DFT results

| compound | system | theory | remark | segregation energy from a substitutional site in bulk Mo (negative if bound) [eV] |
|---|---|---|---|---|
| Ru at the Σ5 (310)[001] symmetric tilt grain boundary in bcc Mo | substituting for Mo 2.1 Å from the boundary plane, one solute atom per 0.78 nm² | r2SCAN | this method missed its lab check | -0.45 |